Simulation summary

## Na3AuIn2 [Fd-3m], neutral In interstitial, 24-atom cell
DFT (LDA) results
density of states within about 0.4 eV of the Fermi energy: 0.338 states/eV per atom